Computed values

Calculations on Ru2N (R-3m, no. 166) with LDA yield a calculated VBM–CBM gap of 0.0 eV.

Calculations on wurtzite GaN (at 7.5 GPa) with GW (G0W0@PBE) yield a calculated VBM–CBM gap of 3.2 eV. When GaN (P63mc) at ambient pressure is measured, the band gap is 3.4 eV (bulk).